Calculated properties

1. rutile SnO2 [P42/mnm], Ga on Sn's site, charge 0, spin 1/2, about C2v symmetry, nucleus: Sn with 6 O at 2.02 to 2.19 Å, 2.19 Å from the atom with the most spin, mean of 2 alike: r2SCAN on HSE06 geometries (remark: the isotropic part lacks core polarization) isotropic ¹¹⁹Sn hyperfine coupling a 135 MHz, axial ¹¹⁹Sn hyperfine coupling b (A∥ = a + 2b) 5.82 MHz